At the PBE+D4 level, SrCu2O2 [I41/amd] (+1% isotropic strain within the (110) plane) shows a strain energy of 1.227 meV atom⁻¹ and a mean in-plane normal stress in the tension-positive convention of 1.308 GPa.
According to PET-OMat-S (machine-learned potential), GeC5 [P3m1] (+1.2% isotropic strain within the (0001) plane) has a strain energy of 4.084 meV atom⁻¹ and a mean in-plane normal stress in the tension-positive convention of 7.227 GPa.
According to SevenNet-0 (machine-learned potential), In3AsSb2 [I4/mmm] (-3% isotropic strain within the (001) plane) has a strain energy of 17.14 meV atom⁻¹ and a mean in-plane normal stress in the tension-positive convention of -3.083 GPa.
At the PBE level, Rb3TiF7 [P4/mbm] (ε_biax = +1% in the (001) plane, all other strains zero) shows a strain energy of -0.016 meV atom⁻¹ and a mean in-plane normal stress in the tension-positive convention of 0.426 GPa.
At the MACE-MPA-0 (machine-learned potential) level, rock-salt MgS [Fm-3m] (-1.5% biaxial strain in the (001) plane) shows a strain energy of 3.908 meV atom⁻¹ and a mean in-plane normal stress in the tension-positive convention of -2.469 GPa.
At the PET-OMAD-S (machine-learned potential) level, hexagonal magnesium diboride (uniaxial strain ε = +3% along [1-100]) shows a strain energy of 11.51 meV atom⁻¹ and a longitudinal stress in uniaxial tension (+) or compression (−) of 12.35 GPa.
According to PBEsol, zinc sulfide [P63mc] (+0.8% isotropic strain within the (0001) plane) has a strain energy of 0.935 meV atom⁻¹ and a mean in-plane normal stress in the tension-positive convention of 1.252 GPa.
At the PET-OMat-S (machine-learned potential) level, ordered Sn0.2Ge0.1Si0.7 [Cm] (-2% isotropic strain within the (010) plane) shows a strain energy of 9.387 meV atom⁻¹ and a mean in-plane normal stress in the tension-positive convention of -3.225 GPa.
According to PET-OMAD-S+D3(BJ) (machine-learned potential), Li2SrTa2O7 [I4/mmm] (uniaxial strain ε = +3% along [001]) has a strain energy of 2.495 meV atom⁻¹ and a longitudinal stress in uniaxial tension (+) or compression (−) of 2.375 GPa.
At the PET-OMat-S (machine-learned potential) level, HfZr2SnO8 [Amm2] (+2.25% shear, axes [001] and [100]) shows a strain energy of -0.654 meV atom⁻¹ and a shearing stress (τ) of -0.342 GPa.
At the PET-MAD-S 1.6 (machine-learned potential) level, rhombohedral bismuth (+0.75% isotropic strain within the (0001) plane) shows a strain energy of 0.629 meV atom⁻¹ and a mean in-plane normal stress in the tension-positive convention of 0.365 GPa.
According to PBEsol, sodium lanthanum titanate [Amm2] (ε_biax = +2.4% in the (010) plane, all other strains zero) has a strain energy of 15.42 meV atom⁻¹ and a mean in-plane normal stress in the tension-positive convention of 8.447 GPa.
At the CHGNet 0.3.0 (machine-learned potential) level, MnFe3Ni4 [P2/m] (+0.75% isotropic strain within the (001) plane) shows a strain energy of 0.679 meV atom⁻¹ and a mean in-plane normal stress in the tension-positive convention of 1.322 GPa.
At the MACE-MPA-0+D3(BJ) (machine-learned potential) level, ordered Cd0.5Zn0.5S [P63mc] (ε_biax = +2% in the (10-10) plane, all other strains zero) shows a strain energy of 8.141 meV atom⁻¹ and a mean in-plane normal stress in the tension-positive convention of 2.782 GPa.
At the CHGNet 0.3.0 (machine-learned potential) level, HfVO4 [Cmmm] (+3% biaxial strain in the (001) plane, other dimensions held) shows a strain energy of 27.04 meV atom⁻¹ and a mean in-plane normal stress in the tension-positive convention of 11.88 GPa.
According to PBE+D3(BJ), ordered W0.25Mo0.75S0.75Se1.25 [P3m1] (+4.5% shear, axes [0001] and [1-100]) has a strain energy of 2.556 meV atom⁻¹ and a shearing stress (τ) of 0.883 GPa.
According to r2SCAN+rVV10, 2H-WSe2 [P63/mmc] (-4.5% biaxial strain in the (0001) plane, other dimensions held) has a strain energy of 71.47 meV atom⁻¹ and a mean in-plane normal stress in the tension-positive convention of -13.50 GPa.
At the PBEsol level, ordered AlAs0.8Sb0.2 [I-4m2] (+0.5% isotropic strain within the (001) plane) shows a strain energy of 0.351 meV atom⁻¹ and a mean in-plane normal stress in the tension-positive convention of 0.492 GPa.
At the PET-OMAD-S (machine-learned potential) level, paraelectric lithium niobate (-3% isotropic strain within the (11-20) plane) shows a strain energy of 18.88 meV atom⁻¹ and a mean in-plane normal stress in the tension-positive convention of -9.947 GPa.
According to MACE-MPA-0 (machine-learned potential), CoNi4Si10 [R-3m] (uniaxial strain ε = +1% along [0001]) has a strain energy of 0.716 meV atom⁻¹ and a longitudinal stress in uniaxial tension (+) or compression (−) of 1.715 GPa.
At the BLYP level, Sn2GeSeTe2 [P-3m1] (-1.6% isotropic strain within the (0001) plane) (remark: doubtful) shows a strain energy of 3.689 meV atom⁻¹.
According to PBE, ordered Hg0.5Zn0.5S0.5Se0.5 [P3m1] (-1.5% isotropic strain within the (0001) plane) has a strain energy of 3.349 meV atom⁻¹ and a mean in-plane normal stress in the tension-positive convention of -1.349 GPa.
According to CHGNet 0.3.0 (machine-learned potential), ε-Bi2O3 [Pccn] (+0.5% biaxial strain in the (100) plane) has a strain energy of 0.121 meV atom⁻¹ and a mean in-plane normal stress in the tension-positive convention of 0.225 GPa.
According to PBEsol, Mg2CdO3 [Immm] (-3% isotropic strain within the (001) plane) has a strain energy of 19.70 meV atom⁻¹ and a mean in-plane normal stress in the tension-positive convention of -9.913 GPa.